Compound; Symmetry; Case; Method; Result
La2Pd3AuSb4; P-4m2; neutral Au-on-La antisite, 30-atom cell; r2SCAN meta-GGA; DOS near E_F (about ±0.4 eV) 0.363 states/eV per atom
Mg3Y3PdCuAl; P3; neutral missing magnesium atom, 27-atom cell; HISS; DOS near E_F (about ±0.4 eV) 0.583 states/eV per atom
Sc2Hf2N3; C2/m; (110) surface plane, 9.1 Å film; DFT-LDA; vacuum work function 2.92 eV
ordered In0.5Ga1.5NAs; P3m1; (11-20) surface plane, 3.6 Å film; HSE03; theoretical E_g 2.42 eV